r2SCAN+rVV10 with HSE06 band edges gives MoS2 (0001) (R3m) grown on KMgF3 (100) (Pm-3m) a valence-band edge of MoS2 above that of KMgF3 of 3.39 eV and a conduction-band edge of MoS2 above that of KMgF3 of -5.00 eV.